Mg2La3Sn (Cmmm) | SOGGA (remark: doubtful: it includes the strain energy of another functional's geometry) | E_form: -0.36 eV/atom
Hf3Nb3Si2 (R32), superlattice, 1/1 stacking | PBEsol | DOS near EF (about ±0.4 eV): 1.134 states/eV per atom
Y5B (R-3m) | r2SCAN | ρ: 4.295 g/cm^3 | average nearest-neighbor distance: 3.100 Å | a: 3.637 Å | lattice parameter c: 46.10 Å | mean B–neighbor distance (6 nearest neighbors): 2.607 Å
inverse Heusler Fe2CoGa | LDA | net magnetization: 1.21 μB/atom; vs measured: Fe2CoGa (L2_1, Fm-3m): saturation moment per atom 1.27 μB
BaSiGe (P2/m), superlattice, 1/1 stacking | MS2 | DOS near EF (about ±0.4 eV): 0.204 states/eV per atom
HfTiNb4 (C2/m), superlattice, 2/2 stacking | r2SCAN | mean Ti–neighbor distance (14 nearest neighbors): 3.054 Å | mean Hf–neighbor distance (14 nearest neighbors): 3.128 Å
BaSrS6 (C2), superlattice, 1/1 stacking | PBEsol | average electron effective mass: 0.85 m₀
MgZnC (R-3m), 2 + 2 superlattice | PBEsol | B0: 117 GPa